{"formula": "Zn diffusion along the Σ13 (31-40)[0001] symmetric tilt grain boundary in hcp Ru", "xc": "r2SCAN", "remark": "this method missed its lab check", "activation energy including any defect formation (along [0001]) [eV]": 2.86, "activation energy including any defect formation (along [5-720]) [eV]": 2.82, "activation energy in the easiest direction minus the bulk's [eV]": -1.89, "activation energy in the easiest direction minus the bulk's, plus the segregation energy [eV]": -2.65}
{"formula": "phosphorus interfacial diffusion at the coincidence-lattice interface of Rh(111) against Si₃N₄(0001) in its β phase", "case": "25:3 surface unit cells, twist angle 30°, in-plane strain in Si₃N₄ of 2% and 2%", "xc": "PBEsol", "remark": "the same calculation in r2SCAN missed its lab check; an idealized interface", "activation energy including any defect formation (along [-101]) [eV]": 2.13, "activation energy including any defect formation (along [1-21]) [eV]": 2.13, "activation energy in the easiest direction minus the bulk's [eV]": -0.39, "activation energy in the easiest direction minus the bulk's, plus the segregation energy [eV]": -2.18}
{"formula": "intergranular diffusion of H along the Σ5 (310)[001] symmetrical tilt boundary in fcc Ir", "xc": "RPBE", "remark": "the same calculation in r2SCAN missed its lab check", "activation energy including any defect formation (along [001]) [eV]": 0.25, "activation energy including any defect formation (along [1-30]) [eV]": 0.09, "activation energy in the easiest direction minus the bulk's [eV]": -0.23, "activation energy in the easiest direction minus the bulk's, plus the segregation energy [eV]": -0.95}
{"formula": "Al diffusion along the Σ13 (431)[-111] STGB in bcc Mo", "xc": "PBEsol", "remark": "the same calculation in r2SCAN missed its lab check", "activation energy including any defect formation (along [-111]) [eV]": 2.51, "activation energy including any defect formation (along [2-57]) [eV]": 2.84, "activation energy in the easiest direction minus the bulk's [eV]": -1.76, "activation energy in the easiest direction minus the bulk's, plus the segregation energy [eV]": -1.86}
{"formula": "Mn transport along the Σ11 (332)/[1-10] symmetric tilt grain boundary in face-centred cubic Cu", "xc": "r2SCAN", "remark": "this method missed its lab check", "activation energy including any defect formation (along [1-10]) [eV]": 1.19, "activation energy including any defect formation (along [11-3]) [eV]": 1.84}